Computed values

DD-RSH-CAM gives an interstitial B atom (B$_{\mathrm{i}}$) in zinc-blende AlP in F$\bar{4}$3m, cubic (remark: a lower state may be missing; this method missed its lab check) a (0/1+) defect level above the top of the valence band of 1.90 eV, a (0/1+) defect level below the bottom of the conduction band of 0.59 eV, a (1-/0) defect level above the top of the valence band of 2.21 eV and a (1-/0) defect level below the bottom of the conduction band of 0.28 eV.
r²SCAN with HSE06 band edges gives an As-for-O substitution (AsO) in ZrHfO$_4$ in P2$_1$, monoclinic (an ordered alloy, on the 2a site with 2 Zr + 1 Hf + 1 O neighbours at a mean 2.21 Å) (remark: a charge may not be stable; such peaks were too low in GaN; this method missed its lab check on levels) a photoluminescence peak energy for radiative recombination of a valence-band hole with the defect in charge state -1 of 2.40 eV.
PBEsol on rescaled r²SCAN geometries predicts that an extra O atom in amorphous Ta50N32O18 (mean over cells, without zero-point energy) (remark: not checked against measurements; the chain of hops may not join up in DFT; exchange with the host's own atoms wasn't searched, and may be easier; for H in metallic glasses such barriers are mostly above the measured ones; a learned potential made the glass) has a permeability activation energy E$_Φ$ per atom referenced to ³O$_2$(g) of -1.66 eV and a diffusion activation energy of 2.49 eV.
transition-state theory on r²SCAN+rVV10 gives the reaction HfCp2Cl2 → Hf(C5H5)2Cl* + Cl* (HfCp2Cl2 = dichlorobis(cyclopentadienyl)hafnium) at a full inhibitor layer of acetylacetone (enol) (bound by Hacac → C5H7O2* + ½ H2; 2.7 per nm²) on bare tungsten(110) (1.48 nm² cell, gas at 10 Pa) (remark: not checked against measurements; a product has no bond to the surface, and might desorb; other bonds change too; the inhibitors move aside, over an unknown barrier; the product can fall back, so it assumes a further step that takes 1 s; with estimated vibrations) a base-10 logarithm of the per-site net rate in s⁻¹ at 150 °C, assuming no competing reactions of -12.5, a base-10 logarithm of the per-site net rate in s⁻¹ at 250 °C, assuming no competing reactions of -13.0 and a base-10 logarithm of the per-site net rate in s⁻¹ at 350 °C, assuming no competing reactions of -13.3.
RPBE//PBE0-D3(BJ) predicts that the gas-phase reaction CH3N(CH3)CH2CHCH2 → CH3N(CH3)CHCHCH2 + H (remark: not checked against measurements) has a heat of reaction, ΔH, at 298 K of 284.1 kJ/mol.
HSE06 on r²SCAN geometries gives an O atom (bonded to 2 In and 1 Ga; 3.36 Å from the defect) at an O vacancy (charge 0; the missing O was bonded to 2 Ga and 1 Zn; nearest metals Ga at 1.4 Å, Zn at 1.4 Å, Ga at 2.1 Å, Zn at 3.5 Å and Zn at 3.6 Å) in a-InGaZnO$_4$ (cooling rate 3 K/ps) (remark: such values missed their lab check; a learned potential made the glass) a ¹⁷O C_Q of 3.84 MHz.
PBEsol on rescaled r²SCAN geometries gives P diffusing interstitially in TiSi$_2$ in Fddd, orthorhombic (at rest P takes a site of Si and pushes that atom out, with a the shortest axis and c the longest) (remark: not checked against measurements; a lower, broken-up form of the interstitial isn't counted; an unconverged hop may be higher; the path seems to pass a lower site, so the real barrier is higher) a migration energy E$_m$ along [100] excluding zero-point energy of 0.19 eV and a ZPE-corrected migration barrier in the [100] direction (ZPE from r2SCAN) of 0.18 eV.
B2GP-PLYP-D3(BJ)//ωB97X-D3(BJ) predicts that the gas-phase dissociative electron attachment e⁻ + WCl5(PMe3) → WCl5⁻ + PMe3 (remark: not checked against measurements) has a thermochemical reaction threshold ΔE(0 K) of -1.53 eV.